First-principles data

Formula, System, Theory, Remark, ΔE vs. monoclinic (P2_1/c) [meV per formula unit]
"(Ba, Mo):ZrO2, antipolar orthorhombic Pbca, Ba/(all cations) = 6.25%, Mo/(all cations) = 6.25%", "stress-free, Zr28Ba2Mo2O64 SQS supercell, one configuration", LDA, not checked against measurements; the monoclinic phase is strongly distorted, 0.6
Ga/P co-doped tetragonal Hf0.5Zr0.5O2 (P42/nmc) with 9.38% Ga and 9.38% P on the cation sites, "stress-free, Hf13Zr13Ga3P3O64 SQS supercell, one configuration", r2SCAN, "the same calculation in r2SCAN+rVV10 missed its lab check; the tetragonal cell is distorted, and is tetragonal only on average", -9.4